Simulation summary

Crystal & Space group & System & Functional & ¹¹B nuclear quadrupole coupling eQV_zz/h [MHz] & Quadrupolar asymmetry parameter η$_{Q}$ & Voronoi atomic spin population ρ [electrons] & Integrated s spin density inside the atomic PAW sphere [electrons] & N$_{p}$↑ − N$_{p}$↓ in the atom's PAW sphere [electrons] \\
\hline
BN & F$\bar{4}$3m & (C$_{\mathrm{B}}$ + Vac$_{\mathrm{B}}$) complex, charge 0, spin 1, about Cs symmetry, nucleus: B with 4 N at 1.52 to 1.59 Å, 1.52 Å from the atom with the most spin, mean of 2 alike & HSE06 & -0.44 & 0.78 & -0.003 & -0.003 & -0.009 \\